Simulation summary

## OH-terminated α-cristobalite SiO2(101) with 4.9 single Si-OH groups per nm², band of the symmetric C-H stretch of CH3 bonded to O (one mode per cell) at the reacting site after the step O-HfCl3* + MeOH → O-HfCl2(OMe)* + HCl (earlier: HfCl4 binds at O-H and loses Cl as HCl), slab model with a cell area of 1.6 nm²
PBEsol results
remark: such values missed their lab check in r2SCAN+rVV10; the product may have lower forms
harmonic wavenumber: 2926 cm-1

## clean rutile TiO2 (110) surface, ordered monolayer of the phosphonic acid C10H6F17O3P (R-PO(OH)2 → RPO3H* + H*, R = 1H,1H,2H,2H-perfluorodecyl, H* on a surface anion), 2.09 molecules/nm², 2 per cell
optB88-vdW on rev-vdW-DF2 geometries results
remark: not checked against measurements; sensitive to the slab's thickness
reaction energy per molecule (from the uncoated surface and the gas, negative if favourable): -3.86 eV

## NiCl2* + H* → NiCl* + HCl* on Ni/Si-terminated NiSi(111) with 2.6 H·nm⁻² preadsorbed, periodic surface cell of 1.16 square nanometres
harmonic transition-state theory on optB88-vdW//rev-vdW-DF2 results
remark: the same calculation in rev-vdW-DF2 missed its lab check on clean surfaces' barriers; the layer rearranges into a higher form than its reference, and a lower one may exist; it may split as it lands; the barrier may be too low, as DFT didn't follow the whole path
log10 of the forward rate constant in s⁻¹ (200 °C, per site at unit coverages): 1.4
log10 of the forward rate constant in s⁻¹ (300 °C, per site at unit coverages): 3.6
log10 of the forward rate constant in s⁻¹ (400 °C, per site at unit coverages): 5.1

## alpha-aluminum(III) oxide (space group R-3c), Mg_{Al}–C_{Al} complex, lowest-energy configuration for each charge state
HSE06 results
remark: not checked against measurements
change in formation energy at a hydrostatic volume change of -1.5% (charge 0): 127 meV
change in formation energy at a hydrostatic volume change of +1.5% (charge 0): -138 meV
change in formation energy at -2% biaxial strain in the (001) plane (charge 0): 39 meV
change in formation energy at +2% biaxial strain in the (001) plane (charge 0): -132 meV
change in formation energy at -1% strain under uniaxial stress along [100] in the most favourable orientation (charge 0): 2 meV
change in formation energy at +1% strain under uniaxial stress along [100] in the most favourable orientation (charge 0): -33 meV